Calculated properties

PBEsol on r2SCAN geometries predicts that Ti diffusion by exchange with a vacancy in RuSi in Pm-3m, No. 221 (Si-substitutional, in a pair with V_Si, rich limits at Δμi = 0 or zero vacancy formation energy, whichever is reached first, without other compounds) (remark: the same calculation in r2SCAN missed its lab check; diffusion in real samples may be far faster) has an activation energy of diffusion with equilibrium vacancies, Ru-rich of 3.76 eV and an activation energy of diffusion with equilibrium vacancies, Si-rich of 4.68 eV.
HSE06 ΔSCF gives an added Se atom (bonded to 2 Si at 2.29 Å and 1 Al at 2.38 Å; 1.4 Å into the amorphous Si3N4 from the interface at the metal face (0001) of Al0.25Ga0.75N) at an N dangling bond (backed by two Si and one Al) with Se in place of the N (charge +1; spin moment 1 μB; 1.4 Å into the amorphous Si3N4 from the interface at the metal face (0001) of Al0.25Ga0.75N) in a stack of Al0.25Ga0.75N with Si3N4 films on its polar faces (remark: atoms' shifts narrowly missed their lab check; one small model of the interface; the mean of any spin-split line; its carriers may lie in a trap of the stack's own) a Se 3d binding energy relative to gas-phase H2Se (solid referenced to the Al0.25Ga0.75N valence band maximum, gas to the vacuum level) of -9.60 eV.
r2SCAN+rVV10//rev-vdW-DF2 predicts that the reaction RuCp2(g) + CH3OH(g) → Ru(s) + 2 CpH(g) + HCHO(g) (remark: this method missed its lab check, putting depositions too far uphill) has a reaction Gibbs energy at 400 °C with all gaseous species at partial pressures of 1 bar of 0.11 eV.
LAK gives interstitial N in an amorphous Al2O3 stack with Mo(110) electrodes on both sides and 6.2 extra O per nm² (interface 1, 6.8 Å from the electrode's outer plane, in the amorphous Al2O3 film, 8.9×10¹³ /cm²) (remark: one site in one model; includes a wider rearrangement of the stack; a lone defect's would differ; only one void was searched; not checked against measurements) a formation energy at the metal gate Fermi level, chemical potential from N2 molecules of 2.07 eV.
r2SCAN predicts that substitutional Al on the Zr site adjacent to substitutional W on the Hf site in ordered Hf0.5Zr0.5O2 in Pc, No. 7 (ordered phase of the alloy, minimum-energy defect configuration at each q) (remark: not checked against measurements) has a P_min (q = +1, EF at VBM), lowest principal value of the elastic dipole tensor Pij (P > 0 for expansion) of -19.8 eV, a P2 (principal elastic dipole components ordered P1 ≤ P2 ≤ P3, positive = expansive), q = +1, EF = E_VBM of -12.4 eV and a largest elastic dipole eigenvalue at charge +1, Fermi energy at the valence-band maximum (positive if the lattice expands) of 0.7 eV.
LAK on r2SCAN geometries predicts that a Zn atom (bonded to 3 O and 1 H; to 4 O without the defect; 1.66 Å from the defect) at interstitial H (charge -1; as H on metal; nearest metals Zn at 1.6 Å, Zn at 1.7 Å, Zn at 2.3 Å, Zn at 2.5 Å and Ga at 2.9 Å) in amorphous ternary oxide containing gallium and zinc in a mole ratio of 1 to 2 (remark: such values missed their lab check; a learned potential made the glass; usually not the lowest form at this charge) has a C_Q(⁶⁷Zn) of -30.0 MHz.
HSE06 ΔSCF on HSE06+D3(BJ) geometries predicts that an S atom (bonded to 3 Mo at 2.38 to 2.40 Å; 2.2 Å from the defect's centre; 1.6 Å into the monolayer MoS2 from the interface) at an S vacancy with added 2 F (charge 0; 0.8 Å into the monolayer MoS2 from the interface) in a stack of amorphous SiO2 on monolayer MoS2 (remark: atoms' shifts narrowly missed their lab check; one small model of the interface) has a S 2p CLS referenced to the mean line inside the monolayer MoS2 without the defect of 0.06 eV.
DD-r2SCAN predicts that substitutional N on the O site adjacent to an O vacancy in beta-Ga2O3 (at O sites with 4 Ga neighbors (average 2.01 Å) and 3 Ga neighbors (average 1.87 Å), spin moment 1 μB in the 0 charge state and 0 μB in the -1 charge state, with the 0 charge state in a metastable structure) (remark: one charge is never the lowest (negative U)) has a mass-weighted atomic displacement between the relaxed 0 and -1 charge states of 3.47 amu^½ Å and a maximum atomic displacement between charge states 0 and -1 of 0.26 angstrom.
HSE06 gives Si on C's site near the interface of nitrided SiO2 on 4H-SiC(11-20) (3.8 Å into the 4H-SiC from interface 2, at a site bonded to 4 Si) (remark: one site in one model) a net spin moment, q = 0 of 0.00 μB, a nearest-neighbour distance of the Si atom (Si–Si), q = 0 of 2.144 angstrom and an IAO charge on the silicon atom (q = 0) of -0.27 e.
r2SCAN gives the V_N–Ar complex in HfN in Fm-3m, No. 225 (6 Hf and 12 N around the argon atom) a net Bader charge of argon of -0.39 e and an Ar Bader volume of 14.9 Å³.
rev-vdW-DF2 gives atomic O on Mo3Si(110), Si termination, precovered by 14.8 O per nm² (lateral cell area: 1.35 nm²) (remark: the surface itself rearranges; the layer rearranges into a higher form than its reference, and a lower one may exist; the layer has a lower arrangement that the search missed) a Bader charge on the adsorbate (net) of -1.37 e, a Δφ on adsorption of 0.03 eV and an ω_max of the adsorbate (harmonic) of 784 cm^-1.
DD-PBE0 on HSE06 geometries gives substitutional W on the Ti site in tetragonal SrTiO3 (charge +1, spin 1/2, about C1 symmetry, nucleus: O with 1 Ti at 1.96 Å, 1 W at 1.97 Å and 2 Sr at 2.72 to 2.81 Å, 1.97 Å from the atom with the most spin) (remark: some of the distortion may be the host's own) an a_iso(¹⁷O) of 4.06 MHz, an electron–nuclear dipolar coupling constant T for ¹⁷O (A∥ = A_iso + 2T) of -1.28 MHz, an eQV_zz/h at the ¹⁷O nucleus of -1.43 MHz and a net spin within the atom's Voronoi cell of 0.021 electrons.
r2SCAN gives substitutional Ca on the Al site adjacent to substitutional S on the N site in wurtzite AlN in P63mc, No. 186 (charge 0, atom: Ca with 4 N at 2.17 to 2.52 Å and 1 S at 2.47 Å, part of the defect) a ground-state q_Bader(Ca) of 1.36 e.
r2SCAN on r2SCAN+rVV10 geometries predicts that a W atom (in Cl3HW; bonded to H and 3 Cl, and to 2 O of the surface) of the adsorbed product of the step O-WCl4* + AlHMe2 → O-WHCl3* + AlMe2Cl (earlier: WCl5 binds at O-H and loses Cl as HCl) on low-cristobalite SiO2 (101) facet terminated by single silanols at 4.9/nm² (θ = 0.61 nm⁻²) (remark: the product may have lower forms) has a Bader atomic charge q(W) in the electronic ground state of 2.27 e and an on-site spin magnetic moment μs of W (ground state, no core hole) of 0.83 μB.
r2SCAN+rVV10 gives the reaction W(CO)6 → W(CO)5* + CO* (dissociative adsorption) on clean (111) surface of Pt (lateral cell area of 1.07 nm²) (remark: its electronic state is in doubt) a zero-point correction to Ea from the adsorbed state of -0.01 eV, a zero-point energy correction to the transition-state energy relative to the separated reactants of -0.01 eV, a zero-point energy correction to the adsorption energy before reaction of 0.00 eV and a zero-point correction to ΔE_rxn, from the separated reactants to the product of -0.04 eV.
r2SCAN+rVV10 gives the etch step (*Ge)SiH3 + H2O(g) → *GeH + SiH3(OH)(g) (H2O breaking the last Si-Ge back bond) on (111)-oriented germanium in which every top surface atom carries one H atom (1.25 nm² slab model) (remark: so low a frequency is only rough) a lower limit on the imaginary-mode frequency νi at the saddle point of 171 cm^-1.
HSE06 predicts that defect complex of an oxygen vacancy and an added nitrogen atom near the a-HfO2/a-InGa3Zn2O8 heterointerface (z = 1.0 Å into amorphous HfO2, with z = 0 at interface 1) (remark: one site in one model; the defect moves or rebonds away from this site) has a net spin moment, q = +5 of 0.00 μB, a N–O bond length, the shortest bond of the N atom, in charge state +5 of 1.201 angstrom and an IAO charge on the nitrogen atom (q = +5) of 0.37 e.
DD-RSH-CAM predicts that substitutional Cu on the Hf site in 1T-HfS2 (remark: less sure for a partly filled d or f shell; a charge may not be stable; this method missed its lab check) has a (0/-1) charge transition level above the VBM of 0.24 eV and a (0/-1) charge transition level below the CBM of 1.83 eV.
RPBE//rev-vdW-DF2 gives the reaction Sc(N(CH3)2)3(g) + SiH2Cl2(g) → ScSi(s) + 3 CH3NCH2(g) + 3/2 H2(g) + 2 HCl(g) (remark: this method missed its lab check, putting depositions too far uphill) a ΔE_rxn (electronic) of 3.84 eV, a reaction Gibbs energy at 200 °C with all gaseous species at partial pressures of 1 bar of 0.48 eV, a reaction Gibbs energy at 300 °C with all gaseous species at partial pressures of 1 bar of -0.12 eV and a reaction Gibbs energy at 400 °C with all gaseous species at partial pressures of 1 bar of -0.72 eV.
r2SCAN+rVV10 gives the reaction Zn* + 2 F* + 2 SiBr4(g) → ZnBr2(g) + 2 SiFBr3(g) at the added Zn atom (originally bonded to 5 F) on ZnF2(110) surface with one added formula unit of ZnF2 (A = 1.65 nm² per surface cell) (remark: this method missed its lab check on which materials etch) a ΔE_rxn per atom removed (overall reaction) of -0.19 eV.
PBEsol predicts that the band of the antisymmetric N-C stretch of CH3 bonded to N (mixed with the rock of CH3 bonded to N; the higher in wavenumber of 2 such; one mode per cell) at the reacting site after the step SiMe3(NMe2) → SiMe3* + NMe2* on bare W(110) (1.1 nm² cell) (remark: the product may have lower forms) has an avg. bond length (stretching bonds) of 1.467 angstrom.
HSE06 predicts that F at an interstitial site in amorphous In-Zn oxide (In:Zn = 2:1 at. ratio) (site where it relaxes to a fluoride ion in charge state -1, d(F–Zn) = 1.95, 2.47 Å, d(F–In) = 2.30 Å, EF = E_CBM, μ_F = ½E(F2)) (remark: a learned potential made the glass; not checked against measurements; one site in one model; includes a lasting rearrangement of the glass) has an energy required to form the defect in charge state -1 of -3.04 eV.
HSE06 predicts that interstitial H near the interface of Si2N2O on Si(001) (2.7 Å into the Si from interface 1, bonded to 1 N at charge +1, bonded to 1 Si at charge -1) (remark: one site in one model; one charge is only metastable; its depth differs with its charge; this method missed its lab check; includes rebonding) has a vertical CTL (0 → +1) referenced to the Si VBM of 0.64 eV, an E_rel (q: 0 → +1, after the vertical transition) of 0.69 eV and a ΔQ between the relaxed geometries of charge states +1 and 0 of 5.4 amu^½ Å.
r2SCAN+rVV10 gives antipolar orthorhombic (Pbca) HfO2 with Sc on 12.5% of the cation sites and compensating vacancies on 3.12% of the O sites (clamped to the polar phase's (111) plane at 0% biaxial strain, in its own lowest orientation, one quasi-random Hf28Sc4O62 cell) (remark: not checked against measurements) a pseudocubic lattice parameter, shortest axis of 5.024 angstrom, a middle pseudocubic lattice parameter of 5.054 angstrom and a longest pseudocubic lattice parameter of 5.205 angstrom.